Formula & Symmetry & Theory & Remark & Result \\
\hline
Ga$_{3}$PdSr$_{2}$ & #187 & PET-MAD-S 1.6 (machine-learned potential) & - & average volume per atom 25.1 Å³/atom \\
EuNi$_{4}$Sb$_{2}$ & #136 & MACE-MPA-0 (machine-learned potential) & - & bulk modulus B 100 GPa \\
C$_{3}$NTi$_{3}$V & #160 & DFT-HSE06 & - & theoretical electronic band gap 0.00 eV \\
CoLuPb & #194 & DFT (LDA) & doubtful: it includes the strain energy of another functional's geometry & ΔH$_{f}$ -0.22 eV/atom \\